harmonic transition-state theory on optB88-vdW//rev-vdW-DF2 run on reaction CH3C(CH2)C(CH3)CH2O* → dmbd* + O* on Ru(10-15), dmbd: 2,3-dimethylbutadiene (remark: the same calculation in rev-vdW-DF2 missed its lab check on barriers) finished: log10 of the forward rate constant in s⁻¹ (200 °C) = 5.3, log10 of the forward rate constant in s⁻¹ (300 °C) = 6.7, log10 of the forward rate constant in s⁻¹ (400 °C) = 7.7, log10 of the backward rate constant in s⁻¹ (300 °C, per site at unit coverages) = -4.7
harmonic transition-state theory on RPBE//rev-vdW-DF2 run on reaction Mo((CH3)3CN)2(N(CH3)2)2* → Mo(CH3C(CH2)(CH3)N)((CH3)3CN)(N(CH3)2)2* + H* on Mo(110) precovered with 9.1 H per nm², cell cross-section 1.75 nm^2 (remark: may be too fast, as any rise to the separated fragments isn't counted; the reactant is unbound in this method, so this means little) finished: log10 of the forward rate constant in s⁻¹ (200 °C) = 2.0, log10 of the forward rate constant in s⁻¹ (300 °C) = 3.8, log10 of the forward rate constant in s⁻¹ (400 °C) = 5.1